{"formula": "Al2CS", "sg": "P3m1, trigonal", "case": "-0.8% equibiaxial strain in (11-20)", "xc": "DFT (PBEsol)", "lattice strain Δd/d_0 of the (11-20) planes [%]": 0.389}
{"formula": "Ga2InSb2As", "sg": "P3m1, trigonal", "case": "-0.5% equibiaxial strain in (11-20)", "xc": "DFT (PBEsol)", "lattice strain Δd/d_0 of the (11-20) planes [%]": 0.378}
{"formula": "tantalum tungsten nitride (TaWN2)", "sg": "P3m1, trigonal", "case": "+3% equibiaxial strain in (11-20)", "xc": "DFT (PBE)", "lattice strain Δd/d_0 of the (11-20) planes [%]": -3.937}
{"formula": "InGaAlN3", "sg": "P3m1", "case": "-1.5% biaxial strain in the (11-20) plane", "xc": "DFT (PBE)", "lattice strain Δd/d_0 of the (11-20) planes [%]": 0.846}